Computed values

At the r²SCAN level, a Si dangling bond (backed by three N) with Al in place of the Si near the interface of SiO2 on Si3N4 (2.0 Å into the amorphous Si3N4 from interface 1) (remark: one site in one model; shallow levels aren't counted) shows an equilibrium charge state for E_F = E_VBM of a-Si3N4 of 0.00 e and a q at E_F = E_CBM of amorphous Si3N4 of -3 e.